First-principles data

Crystal & Case & Theory & Remark & Isotropic hyperfine parameter a(⁶⁹Ga) [MHz] & ⁶⁹Ga anisotropic hyperfine parameter b (A∥ = a + 2b) [MHz] \\
\hline
gallium mononitride & arsenic–vacancy complex (AsN–VGa), charge -2, spin 1/2, about Cs symmetry, nucleus: Ga with 4 N at 1.94 to 1.95 Å, 5.41 Å from the atom with the most spin, mean of 2 alike & r²SCAN on HSE06 geometries & the isotropic part lacks core polarization; in a test radical the isotropic part was over 25% off the all-electron value & 14.5 & 1.52 \\